First-principles data

MACE-MPA-0 (machine-learned potential) run on Mn2Ge [P-62m], (10-10) surface, 5.6 Å film finished: surface energy = 1.55 J/m²
LDA run on TlFeBr4 [Pnna], (001) surface, 15.2 Å film (remark: not the ground state) finished: theoretical band gap = 0.82 eV
HSE06 run on UIrSi3 [I4mm], Pt substituting for Ir, 1 in 5 finished: density of states within about 0.4 eV of the Fermi level = 0.303 states/eV per atom, spin polarisation near the Fermi level = 20.08 %, net spin moment of the cell = 13.6 μB, largest spin moment on one atom = 2.441 μB
ωB97X run on NbAlSr2O6 [Fm-3m] finished: theoretical widest gap near the Fermi level = 9.672 eV, theoretical gap between filled and empty levels = 9.672 eV